Simulation summary

- C [Fd-3m], Hg on C's site, charge 0, spin 1, about C2v symmetry, nucleus: C with 3 C at 1.49 to 1.50 Å and 1 Hg at 1.96 Å, with the most spin, mean of 2 alike: HSE06 A_iso(¹³C) 31.2 MHz, anisotropic ¹³C HFC A_aniso (A∥ = A_iso + 2A_aniso) 26.2 MHz, Voronoi spin population of the atom 0.426 electrons, PAW-sphere s spin population of the atom 0.018 electrons, Np↑ − Np↓ in the atom's PAW sphere 0.286 electrons